[r2SCAN+rVV10] a-SiN:H with 20 at.% H (Si44N62H26 model), reaction Si-N + HF → Si-F + H-N of one molecule with one Si-N bond, at one 1.79 Å bond picked for a low transition state, with the attacked Si bonded to 1 H and 3 N, and the leaving N to 1 H and 2 Si at angles of 109° and 136° to the bond (remark: the glass is a bond-switching model; the molecule falls apart with no barrier): theoretical zone-center band gap of the reacted supercell = 4.29 eV